Computed values

[SevenNet-0 (machine-learned potential)] La₃YSc₄O₁₂ (Pm): E_mix (ref. LaScO₃ and YScO₃, both Pnma) = 5.625 meV atom⁻¹